Computed values

Q: What does r2SCAN+rVV10 give for MoO2Cl2 adsorbed on a full inhibitor layer of methanesulfonic acid (bound by MeSO3H + NH2* → CH3SO3* + NH3; 3.4 per nm²) on a-Si₃N₄ with 4.3 NH₂/nm² and 4.3 NH/nm² (1.16 nm² cell) (remark: not checked against measurements; one patch of a glass that a learned potential made; the slab has a lower form)?
A: The adsorption energy for molecular (undissociated) adsorption, negative if favourable is -0.80 eV.

Task: estimate the r²SCAN result for a C self-interstitial adjacent to a Ti-for-Si substitution in 4H-SiC (4H polytype, charge +2, Cs symmetry, atom: the defect's C, with 1 C, 1 Si and 1 Ti as neighbours).
Answer: largest principal self-force constant with all other atoms frozen 64.1 eV/Å², middle eigenvalue of the on-site force-constant matrix with all other atoms held fixed 15.1 eV/Å² and lowest eigenvalue of the single-atom Hessian (all other atoms frozen) 7.89 eV/Å²

Q: What does ωB97M-V/SMD//B3LYP-D4 give for Ge-S bond oxidation in an aqueous medium with H₂O₂ as the oxidizing agent (GeS₂ represented by a GeH₂(OH)-SGeH₃ cluster) (3 further explicit waters, etchant at 1 mol/L, multistep oxidation) (remark: this method missed its lab check)?
A: The Gibbs free energy change from the separated reactants to the product complex at 25 °C is -159.0 kJ/mol.

Q: What does r2SCAN molecular dynamics give for one impact of a neutral 25 eV Ar atom on clean Si(100)-p(2×2) asymmetric-dimer surface after addition of 13.5 F/nm² (incident along the normal, aimed at a point 0.1 Å from the highest Si atom, on a line that passes 1.30 Å from F 0.8 Å above the top and 1.50 Å from F 0.6 Å above the top, slab at 0 K, depths below the host's highest atom, negative above it) (remark: one trajectory, not a mean)?
A: The E_kin of the slab at 60 fs is 10.98 eV, the E_kin of the slab at 81.4 fs is 7.62 eV, the E_kin of the slab at 102.4 fs is 8.13 eV, the E_kin of the slab at 123.1 fs is 8.69 eV, the E_kin of the slab at 165.1 fs is 7.69 eV and the E_kin of the slab at 542.2 fs is 4.30 eV.

Q: What does PBEsol on r2SCAN+rVV10 geometries give for a shorted capacitor of wurtzite ZnO (0001) between N-ended TaN(111) electrodes (8 cation planes thick, rock-salt TaN strained to fit the film, abrupt single-domain model) (remark: the same calculation in HSE06 missed its lab check; an electrode reconstructed; sensitive to the k-mesh; carriers spilled into the film in r2SCAN+rVV10, so barriers and fields reflect a pinned band edge, not the interface)?
A: The electron injection barrier at the electrode from which the polarization points away is -0.97 eV, the n-type SBH (polarization into the interface) is -0.39 eV, the Φ_p (P pointing away from the interface) is 1.68 eV and the Schottky barrier for holes Φ_Bp (P toward the contact) is 1.10 eV.

Q: What does r²SCAN give for Rh (Fm-3m) (under a constant hydrostatic pressure of 8 GPa, in tension along [100], other stresses relaxed, stress and strain counted from the hydrostatic state) (remark: run without spin, though a magnetic state lies lower at the highest stress; past the first instability in r2SCAN)?
A: The ε_trans (⊥ load, ⊥ [010]) at ε_axial = +12.5% is -3.1 %, the ε_trans (⊥ load, ⊥ [010]) at ε_axial = +15% is -3.7 %, the ε_trans (⊥ load, ⊥ [010]) at ε_axial = +17.5% is -4.3 %, the ε_trans (⊥ load, ⊥ [010]) at ε_axial = +20% is -4.9 %, the ε_trans (⊥ load, ⊥ [010]) at ε_axial = +22.5% is -5.3 % and the ε_trans (⊥ load, ⊥ [010]) at ε_axial = +25% is -5.7 %.

Q: What does rev-vdW-DF2 with HSE06 band edges give for the F interstitial in rhombohedral TiBaO₃ (R3m) (with the pure elements as reservoirs) (remark: a lower state may be missing; not checked against measurements)?
A: The formation energy ΔE_f with the Fermi level at the center of the bandgap is -0.45 eV and the lowest-formation-energy charge state at midgap is 1 e.

Q: What does LAK + Landauer transport give for the L12 Al3Sc(111) / 11 atomic planes of N-terminated rock-salt TiN(111) / L12 Al3Sc(111) junction (listed from the bottom up, matched at 1:4:1 surface cells, strained by up to 2.3%, close-packed rows parallel, the two leads aligned) (remark: the same calculation in r2SCAN missed its lab check on sharp joins of pure metals; an idealized interface)?
A: The resistance–area product (RA) is 5.01 fΩ m², the mean electron reflection probability is 73.0 % and the conductance per area from the Landauer formula is 0.1457 ×10¹⁵ S/m².